Crystal  Space group  Case  Theory  Remark  Result
quartz (silica)  P3_221, trigonal  C in an interstitial position (C_i), charge 0, C1 symmetry, local vibrational mode: the highest of 2, mainly a stretch of O-C  HSE06 at r2SCAN's lattice  its lab check passed, but had no case like this  harmonic frequency ω 1727 cm⁻¹
bixbyite indium oxide  Ia-3, cubic  S at the O position (S_O), charge +3, spin 1/2, about C1 symmetry, nucleus: In with 4 O at 2.04 to 2.11 Å and 1 S at 2.51 Å, 2.51 Å from the atom with the most spin  DD-PBE0 on HSE06 geometries  this charge is never the stable one  e²Qq/h of ¹¹⁵In 498 MHz; net unpaired spin inside the atomic Voronoi polyhedron 0.022 electrons
Ni-for-Mo substitution in a freestanding 2H-phase MoSe2 monolayer  -  -  r2SCAN+rVV10+SOC  such values missed their lab check  (−1/−2) thermodynamic transition level above the valence band edge 1.80 eV; (−1/−2) thermodynamic transition level below the conduction band edge -0.33 eV; ε(-1/-2) vs. vacuum -3.68 eV
SiHI* decomposition to SiI* + H* on the Si termination of C49-TiSi2(021) in the a < c < b cell setting  -  -  optB88-vdW//rev-vdW-DF2  not checked against measurements  energy of reaction with all species adsorbed separately -0.37 eV
gas-phase protolysis Ir(acac)(cod) + N2H4 → Ir(NH2NH)(cod) + Hacac  -  Hacac: acetylacetone (enol), acac: acetylacetonate, cod: 1,5-cyclooctadiene  ωB97M-V//ωB97X-D3(BJ)  -  Eckart transmission coefficient for the highest-energy transition state at 100 °C 1; Eckart transmission coefficient for the highest-energy transition state at 200 °C 1; Eckart transmission coefficient for the highest-energy transition state at 300 °C 1; Eckart transmission coefficient for the highest-energy transition state at 400 °C 1
gas-phase reaction Cu(dmp)2 → Cu(dmp) + dmp  -  dmp: 3-dimethylaminopropyl  PBE0-D3(BJ)  not checked against measurements  bond dissociation enthalpy (BDE) at 298 K 200.9 kJ mol⁻¹; ΔS of reaction at T = 298 K and p = 1 bar 230 J/(mol K)
GaAs (gallium arsenide)  F-43m, cubic  (111)[-1-12] shear loading, all other σij = 0  HSE06 on r2SCAN geometries  on a coarse k-mesh that may miss the band edges  Eg at σ_max(r2SCAN) 0.00 eV
gaseous TaBr5  -  name: tantalum pentabromide  binary-encounter-Bethe (BEB) theory on Hartree-Fock orbitals with an ωB97M-V threshold  not checked against measurements; Hartree-Fock's electronic state may differ from DFT's  maximum total electron ionization cross section σ_max 22.7 Å²; electron energy at the peak of the ionisation cross section 64 eV
rutile TiO2  -  (101) thin film, 25% of the lattice misfit with MoO2 taken up elastically, P1 symmetry  r2SCAN+rVV10  not checked against measurements; its symmetry isn't settled  energy of the strained cell relative to the stress-free cell 7.7 meV per formula unit; ½(σ11 + σ22) in the film plane (positive when tensile) 3.6 GPa; in-plane strain imposed via the basal lattice parameter (positive = tensile) 1.44 %; imposed in-plane lattice strain via the c-axis length (+ = tensile) -1.44 %
a-ZrO2 between two TiN(001) contacts (5.2 extra O/nm²)  -  O atom (bonded to 3 Zr at 2.08 to 2.22 Å; 4.0 Å into the amorphous ZrO2 from the electrode's outer plane) in a stack  r2SCAN ΔSCF  atoms' shifts narrowly missed their lab check; one small model of the interface; the shift's zero is unsure by a few tenths of an eV  core-level shift (CLS) of O 1s from its mean binding energy in amorphous ZrO2 between 3 and 5.5 Å from the metal -0.29 eV
InP (indium phosphide)  F-43m, cubic  (111)[1-10] shear loading, all other σij = 0  r2SCAN meta-GGA  -  strain energy at 1.4% shear strain 0.4 meV atom⁻¹; strain energy at 3.5% shear strain 2.6 meV atom⁻¹; strain energy at 7% shear strain 10.5 meV atom⁻¹; strain energy at 10.5% shear strain 23.3 meV atom⁻¹; strain energy at 14% shear strain 40.7 meV atom⁻¹; strain energy at 17.5% shear strain 62.2 meV atom⁻¹
reaction Mo((CH3)3CN)2(N(CH3)2)2* → Mo((CH3)3CN)2(CH3NCH2)(N(CH3)2)* + H* on Mo(110) precovered with 9.1 O per nm²  -  surface cell area 1.75 nm²  harmonic transition-state theory on optB88-vdW//rev-vdW-DF2  the same calculation in rev-vdW-DF2 missed its lab check on clean surfaces' barriers; the layer rearranges into a higher form than its reference, and a lower one may exist; the barrier may be too high, as the path starts above the reactants' lowest state; may be too fast, as any rise to the separated fragments isn't counted  log10(k1/s⁻¹), forward step, T = 200 °C 8.0; log10(k1/s⁻¹), forward step, T = 300 °C 8.9; log10(k1/s⁻¹), forward step, T = 400 °C 9.5
free-standing (001) slab of polar orthorhombic (Pca21) Hf0.5Zr0.5O2 with 6 cation layers  -  polar axis: c, cation order: alternating Hf/Zr planes, NH3 uptake per face: 1 per 26 Å² cell, face labels: by as-cut polarization  one-shot HSE06 on r2SCAN+rVV10 orbitals and geometries  not checked against measurements; the film left that phase as it relaxed, and what it became depends on the search; rough, as the bare film leaves this phase  binding energy per adsorbed NH3 relative to the pristine film (negative for favorable binding) -0.986 eV
pair of neutral Te and Au atoms in vacuum  -  lowest-energy electronic state found  scalar-relativistic r2SCAN  -  highest occupied orbital eigenvalue εH at 1.5 Å -5.21 eV; highest occupied orbital eigenvalue εH at 1.6 Å -5.12 eV; highest occupied orbital eigenvalue εH at 1.8 Å -5.07 eV; highest occupied orbital eigenvalue εH at 2 Å -5.10 eV; highest occupied orbital eigenvalue εH at 2.2 Å -5.17 eV; highest occupied orbital eigenvalue εH at 2.4 Å -5.25 eV
4H-silicon carbide  P6_3mc, hexagonal  Nb at the Si position (Nb_Si), +1 charged defect on a quasi-cubic Si site of the 4H lattice  r2SCAN meta-GGA  -  interatomic separation r(Nb-C) for the 3 C atoms closest to Nb 2.02 angstrom; stretching force constant between niobium and each of its 3 nearest carbon atoms 15.1 eV/Å²; 4th shortest Nb–C interatomic distance 2.04 angstrom; Nb–C stretching force constant for the 4th nearest C atom 13.8 eV/Å²
pair of neutral Cr and Ta atoms in vacuum  -  lowest unrestricted SCF solution located  scalar-relativistic MP2  less sure, as one determinant describes the pair poorly; unlike r2SCAN's  number of unpaired electrons (nα − nβ) at r = 1.8 Å 3
free-standing (111) slab of polar orthorhombic (Pca21) ZrO2 with 5 cation layers  -  c-axis polarization, per 46 Å² cell: 2 extra OH⁻ on the positive side, 2 extra H⁺ on the negative side  one-shot HSE06 on r2SCAN+rVV10 orbitals and geometries  not checked against measurements; includes the effect of the field from its faces' net charge  slab energy in excess of the bulk crystal and free H2O at 0 K, divided by the total area of both surfaces 0.736 J/m2; excess energy over the bulk monoclinic (P21/c) polymorph and free H2O molecules at 0 K 272.5 meV per cation; energy of reaction of the pristine film with H2O, per charge pair formed on its faces (negative if exothermic) -1.455 eV
defect complex of an oxygen vacancy and an added hydrogen atom near the a-Al2O3/a-InGaZnO4 heterointerface  -  a-Al2O3 side of interface 1, d = 5.1 Å  r2SCAN meta-GGA  one site in one model; shallow levels aren't counted; the passivant doesn't stay bonded at the defect  lowest-formation-energy charge state across the whole amorphous InGaZnO4 band gap 3 e
amorphous InGaZnO4 with a low mass density of 5.53 g cm⁻³  -  O atom (bonded to 1 In, 1 Ga and 1 Zn; 2.99 Å from the defect) at interstitial H (charge -1; as H on metal; nearest metals Zn at 1.7 Å, Zn at 1.7 Å, Ga at 3.3 Å, Zn at 3.5 Å and In at 3.7 Å)  LAK on r2SCAN geometries  such values missed their lab check; a learned potential made the glass; usually not the lowest form at this charge  oxygen-17 quadrupolar coupling C_Q 3.68 MHz
reaction Ru(dmpd)* → Ru* + dmpd* on Ru(10-15)  -  dmpd: 2,4-dimethylpentadienyl  r2SCAN+rVV10//rev-vdW-DF2  this method puts whole depositions too far uphill  energy of reaction with all species adsorbed separately -0.30 eV
adatom of S on free-standing monolayer WS2 (2H) under 2% biaxial compression  -  -  rev-vdW-DF2  such values missed their lab check  (0/−1) thermodynamic transition level above the valence band edge 2.11 eV; (0/−1) thermodynamic transition level below the conduction band edge -0.24 eV; ε(0/-1) vs. vacuum -3.73 eV
m-hafnium oxide  -  N in an interstitial position (N_i), total magnetic moment 1 μB for q = +2 and 0 μB for q = +1  HSE06 + one-dimensional multiphonon theory  the host also self-traps holes; from an extrapolated curve; such values missed their lab check badly, and real capture can be far faster  σp (direct multiphonon, 300 K, q = +1) 8.4e-17 cm²; σp (direct multiphonon, 150 K, q = +1) 1.2e-17 cm²; σp (direct multiphonon, 450 K, q = +1) 1.9e-16 cm²; hole capture coefficient Cp at 300 K by direct multiphonon capture, initial charge state +1 5.5e-10 cm³/s; local Arrhenius activation energy of the cross-section for capturing a hole at charge +1, near 300 K 0.06 eV
bare W(110)  -  ordered monolayer of the alcohol C8H18O (R-OH → RO* + ½ H2, R = octyl), 4.72 molecules per nm², 1 per cell  BEEF-vdW on rev-vdW-DF2 geometries  not checked against measurements  energy of reaction per attached molecule starting from the unfunctionalised substrate and the gas (negative if downhill) -1.70 eV; WF of the uncoated surface 5.07 eV
the reaction SiCl3N(CH3)2* → SiCl2N(CH3)2* + Cl* on Co/Si-terminated CoSi(100)  -  -  harmonic transition-state theory on RPBE//rev-vdW-DF2  an adsorbed state has a lower form, perhaps behind a barrier; DFT didn't follow the whole path; the reactant is unbound in this method, so this means little  log10(k1/s⁻¹), forward step, T = 200 °C 5.8; log10(k1/s⁻¹), forward step, T = 300 °C 6.7; log10(k1/s⁻¹), forward step, T = 400 °C 7.4
Ta(NH2)(HI)I2 adsorbed on the nitrogen-terminated (10-11) face of epsilon-phase TaN  -  -  RPBE//rev-vdW-DF2  the same calculation in rev-vdW-DF2 missed its lab check; some starts fell apart, so it may be short-lived  formation energy relative to Ta(s), HI(g), NH3(g) and H2(g) -3.87 eV
gas-phase EI fragmentation Si(O)HBr + e⁻ → [SiOBr]⁺ + H + 2e⁻  -  -  r2SCAN-D4//ωB97X-D3(BJ)  not checked against measurements  thermodynamic threshold energy at 0 K 12.47 eV
amorphous InGaZnO_x (In/Ga/Zn molar ratio 3/1/1)  -  O atom (bonded to 2 In and 1 Ga; to 3 In without the defect; 3.32 Å from the defect) at interstitial H (charge -1; as a hydroxyl; nearest metals Ga at 2.3 Å, In at 2.5 Å, In at 2.5 Å, In at 2.8 Å and Ga at 2.9 Å)  HSE06 on r2SCAN geometries  such values missed their lab check; a learned potential made the glass; it may ionize in a larger cell; metals trap two of the electrons, and in HSE06 such forms are almost never as stable as charge +1; includes a lasting rearrangement of the glass; the sign means little, as η is near 1  oxygen-17 quadrupolar coupling C_Q -1.50 MHz
zinc-blende GeSi  F-43m  Ni on Ge's site  r2SCAN meta-GGA  -  nickel Bader net charge at a total defect charge of 0 -0.66 e; nickel Bader net charge at a total defect charge of -1 -0.71 e; nickel Bader net charge at a total defect charge of -2 -0.87 e
clean RuAl(110) surface  -  N atom (bonded to 2 C and Si, and to Ru of the surface; one of 2 alike) of intact adsorbed SiH2(NMe2)2, adsorbate coverage of 1.00 per nm²  RPBE ΔSCF on r2SCAN+rVV10 geometries  its lab check passed, but had no case like this; at best metastable, as a reacted form is lower  Fermi-referenced N 1s XPS binding energy calibrated to a single measured peak 398.30 eV
naldrettite (Pd2Sb)  -  geometry optimized at the r²SCAN level, axis convention a < c < b  HSE06 + Boltzmann transport with a constant relaxation time  the same calculation in r2SCAN missed its lab check on Hall coefficients for a constant mean free path; a component's sign depends on the scattering that is assumed  ordinary RH at 295 K (H ∥ a, low-field limit, negative if electron-like) -15.1 ×10⁻¹⁰ m³/C; ordinary Hall coefficient for B ∥ b and ωcτ ≪ 1 at 295 K (RH < 0 for electrons) 3.07 ×10⁻¹⁰ m³/C; low-field ordinary Hall coefficient RH at 295 K for B ∥ c -6.08 ×10⁻¹⁰ m³/C; direction-averaged ordinary low-field Hall coefficient RH at 295 K (negative for electrons) -6.04 ×10⁻¹⁰ m³/C
epi-GaP on (001) Si with no strain relaxation  -  Ga atom (bonded to 2 Si at 2.36 Å and 2 P at 2.41 Å; at the interface) in a stack  HSE06 hybrid DFT  one small model of the interface  ground-state IAO charge of Ga -0.06 e
reaction MoO2Br2(g) + 3 SiH3CH3(g) → MoSi2(s) + SiBr2(g) + 2 CO(g) + 15/2 H2(g) + CH3(g)  -  -  r2SCAN+rVV10//rev-vdW-DF2  this method missed its lab check, putting depositions too far uphill  ZPE-uncorrected reaction energy (electronic energies only) 6.39 eV; reaction free energy ΔG(T = 200 °C, pi = 1 bar for each gas) 1.20 eV; reaction free energy ΔG(T = 300 °C, pi = 1 bar for each gas) 0.30 eV; reaction free energy ΔG(T = 400 °C, pi = 1 bar for each gas) -0.60 eV